Simulation summary

Q: What does r2SCAN meta-GGA give for the (110) ordered Ta0.625Nb0.375 surface (P4/mmm, No. 123) (7.0 Å thin film)?
A: The average nearest-neighbor distance is 2.778 Å, the geometric slab thickness excluding atomic radii is 4.696 Å and the minimum atomic pair distance r_min is 2.738 Å.

Q: What does HISS give for a neutral Nb monovacancy (site 3 of 3) in C2N3Nb3V2 (P3m1, No. 156) (supercell of 40 atoms)?
A: The density of states N(E) averaged over approximately EF ± 0.4 eV is 0.269 states/eV per atom.

Q: What does r2SCAN meta-GGA give for the (110) Pb3Se4Sn surface (P4/mmm, No. 123) (12.1 Å thin film)?
A: The electron affinity is 3.2 eV.

Task: estimate the r2SCAN meta-GGA result for Mn substituting for Cu (site 1 of 3) in CoCu5Sn6 (R-3) (1 in 20).
Answer: a-axis lattice constant 7.089 Å, lattice parameter c 15.15 Å, average nearest-neighbor distance at the 8-coordinate dopant site 2.684 Å and volume change per atom 0.592 %

Task: estimate the TASK result for the (10-10) BiInSe2 surface (R-3m, No. 166) (11.0 Å thin film).
Answer: IP 4.2 eV

Task: estimate the r2SCAN meta-GGA result for Pd3S8 (R-3, No. 148).
Answer: density of states N(E) averaged over approximately EF ± 0.4 eV 0.458 states/eV per atom

Task: estimate the r2SCAN+D3(BJ) result for ordered Al0.5Ga0.5Te (Cm, No. 8) (remark: doubtful).
Answer: conduction-band effective mass 0.28 m_e

Q: What does r2SCAN meta-GGA give for Ag substituting for Cu in Cu2ZnGeS3Te (Cm) (1 in 8)?
A: The a-axis lattice constant is 7.822 Å, the cell parameter along the b axis is 7.660 Å, the lattice parameter c is 6.757 Å, the average nearest-neighbor distance at the 4-coordinate dopant site is 2.567 Å and the volume change per atom is 1.633 %.

Q: What does PBEsol+DMFT give for substitutional Mn on the Co site in CoIn5La (P4/mmm, No. 123) (1 out of 4)?
A: The largest paramagnetic-state d-shell local moment at long times is 3.081 μB and the largest unscreened (instantaneous) d-shell local moment is 3.322 μB.

Task: estimate the DFT-LDA result for substitutional Cu on the Ni site in wolframite-type nickel(II) molybdate (1 out of 4) (remark: not the ground state).
Answer: total magnetic moment per cell 5 μB and largest on-site spin moment 1.369 μB

Q: What does DFT (PBEsol) give for BaMnP (P4/nmm)?
A: The a-axis lattice constant is 3.772 Å and the lattice parameter c is 10.15 Å.

Task: estimate the HISS result for the (11-20) Hg2SeTe4Zn3 surface (R3m, No. 160) (4.4 Å thin film).
Answer: electron affinity 3.3 eV